Calculated properties

When MgZn4O5 (Cm) is calculated with SevenNet-l3i5 (machine-learned potential) (remark: without LO-TO splitting), the maximum zone-center phonon frequency (no LO-TO splitting) is 547 cm-1.